Simulation summary

- amorphous 10:1:1 indium-gallium-zinc oxide, O atom (bonded to 3 In and 1 Ga; to 2 In and 1 Ga without the defect; 2.65 Å from the defect) at interstitial H (charge -1; as a hydroxyl; nearest metals Ga at 2.4 Å, In at 2.6 Å, In at 2.7 Å, In at 2.7 Å and In at 3.2 Å): LAK on r2SCAN geometries (remark: such values missed their lab check; a learned potential made the glass; metals trap two of the electrons, and in HSE06 such forms are almost never as stable as charge +1; includes a lasting rearrangement of the glass) quadrupole coupling C_Q of ¹⁷O 2.77 MHz
- 4H-carborundum, As–H complex (As(Si)–H(i)), quasi-cubic (k) Si site, total magnetic moment 1 μB for q = +1 and 0 μB for q = 0, metastable configuration for q = 0: HSE06 (remark: one charge is never the lowest (negative U)) mass-weighted displacement ΔQ between the charge states (+1/0) 1.39 amu^½ Å, largest displacement of an atom between the charge states (+1/0) 0.26 Å
- hydroxylated monoclinic HfO2(-111), with 2.3 terminal OH and 2.3 bridging OH per nm², reaction O-H* + O-SiH(NMe2)2* → (O)2SiH(NMe2)* + HNMe2 (later ligand exchange; following O-H* + SiH(NMe2)3 → O-SiH(NMe2)2* + HNMe2; the grafted Si is bonded to one O of the surface), simulation cell of area 1.31 nm²: RPBE//r2SCAN+rVV10 (remark: not checked against measurements) reaction energy (to the separated products, at the best site found) -0.54 eV
- amorphous In-Ga oxide (In:Ga = 2:1), In atom (with a share of the trapped electrons; neighbours O at 2.09, 2.15, 2.21 and 2.22 Å; nearest metal Ga at 2.62 Å; 3.38 Å from the defect) at an O vacancy holding one H (charge -1; as H on metal; the missing O was bonded to 2 In and 1 Ga; nearest metals In at 1.9 Å, In at 2.0 Å, Ga at 2.8 Å, In at 3.4 Å and In at 3.4 Å): LAK ΔSCF on r2SCAN geometries (remark: not checked against measurements; a learned potential made the glass; it may ionize in a larger cell; metals trap two of the electrons, and in HSE06 such forms are almost never as stable as charge +1; includes a lasting rearrangement of the glass; without the cell's charged background, about 0.2 eV higher per unit of positive charge) core-level In 3d binding-energy shift (relative to its element's mean in the defect-free film) -0.74 eV